Computed values

## Pb3SnO (space group Pm-3m)
hybrid DFT (HSE06) results
DOS within ~0.4 eV of E<sub>F</sub>: 0.233 states/eV per atom

## Ag4O3 (space group I41/amd)
DFT (LDA) results
DOS within ~0.4 eV of E<sub>F</sub>: 0.429 states/eV per atom